First-principles data

| formula | symmetry | theory | remark | formation energy [eV atom⁻¹] |
|---|---|---|---|---|
| AgPd | P-6m2 | r²SCAN | - | -0.07 |
| Pt2Ru | Cmcm | MACE-MPA-0 (machine-learned potential) | - | 0.06 |
| IrRhZnAl | F-43m | PET-MAD-S 1.6 (machine-learned potential) | - | -0.77 |
| V3TaC4 | Pm-3m | r²SCAN | - | -0.58 |
| LuHAt2 | P63/mmc | rVV10 | - | -1.03 |
| In2O | P63mc | MS-PBEl | - | -0.57 |
| PtTi | P21/m | LDA | doubtful: it includes the strain energy of another functional's geometry | -0.98 |
| GaNi4La | Cmmm | PET-OMat-S (machine-learned potential) | - | -0.44 |
| PbAu3Sr2 | R-3m | HSE06 | - | -0.51 |
| Al4PdSi | R-3m | PBEsol | - | -0.31 |
| Sn3SSe5 | R3 | r2SCAN+D3(BJ) | - | -0.47 |
| CuPdP | F-43m | MACE-MPA-0 (machine-learned potential) | - | -0.21 |